DFT (r2SCAN) run on Mn4Fe (No. 87) finished: elastic shear modulus = 68 GPa, elastic modulus = 166 GPa
r²SCAN+rVV10 run on Co2GaTaS6 (P-3m1) finished: E_form = -0.63 eV/atom